First-principles data

Q: What does DFT-PBE give for the La₂BiO₂(101) surface (I4/mmm, #139) (3.9 Å film)?
A: The vacuum work function is 2.78 eV.

Task: estimate the DFT-PBE result for the (010) surface of Pt3S2Se4 (C2/m) (3.7 Å film).
Answer: vacuum work function 4.98 eV

Q: What does WC give for the (10-10) surface of HfTa2C3 (P-3m1) (11.0 Å film)?
A: The vacuum work function is 4.18 eV.

Q: What does DFT-PBE give for the AuGaAl(112̄0) surface (R3̄m, #166) (8.5 Å film)?
A: The vacuum work function is 4.52 eV.

Task: estimate the DFT-PBE result for the HfPtSi₂(010) surface (Pmn2₁, #31) (11.5 Å film).
Answer: vacuum work function 3.82 eV

Q: What does DFT-PBEsol give for the La₂Sb(100) surface (I4/mmm, #139) (6.9 Å film)?
A: The vacuum work function is 2.85 eV.

Task: estimate the DFT-PBE result for the Si₃CGe₂(112̄0) surface (P3m1, #156) (5.5 Å film).
Answer: vacuum work function 4.76 eV

Q: What does DFT-PBEsol give for the HfVO₄(001) surface (P2₁, #4) (5.0 Å film)?
A: The vacuum work function is 2.97 eV.

Q: What does PBE+D3 give for the (112̄0) surface of pilsenite (Bi₄Te₃) (R3̄m, #166) (11.1 Å film)?
A: The vacuum work function is 4.18 eV.

Q: What does DFT-PBE give for the Ge₂SiC(112̄0) surface (R3m, #160) (7.1 Å film)?
A: The vacuum work function is 4.52 eV.

Task: estimate the DFT (r2SCAN) result for the Fe₂Ni(110) surface (Cmme, #67) (4.6 Å film) (remark: doubtful: the cells may differ in a second way, such as a distortion that only some of them made, so their differences needn't come from the stated change).
Answer: vacuum work function 4.36 eV

Q: What does DFT (r2SCAN) give for the HfNb₂Zr₃C₃N₃(101̄0) surface (P31m, #157) (4.8 Å film)?
A: The vacuum work function is 3.52 eV.